{"formula": "InGaZnO4 in the amorphous phase", "case": "In atom (bonded to 6 O at 2.13 to 2.40 Å), defect-free, quenched sample 8", "xc": "HSE06 on r²SCAN geometries", "remark": "such values missed their lab check, which had only other elements; a learned potential made the glass", "quadrupole coupling C_Q of ¹¹⁵In [MHz]": 216}